{"formula": "Cd2AlIn3O8", "sg": "R-3m", "xc": "revTPSS", "remark": "doubtful: it includes the strain energy of another functional's geometry", "alloy formation enthalpy from the Fd-3m parent compounds CdIn2O4 and CdAl2O4 [meV/atom]": 28.25}
{"formula": "orthorhombic CdAlInO4", "sg": "Imma", "xc": "revTPSS", "remark": "doubtful: it includes the strain energy of another functional's geometry", "alloy formation enthalpy from the Fd-3m parent compounds CdIn2O4 and CdAl2O4 [meV/atom]": 31.53}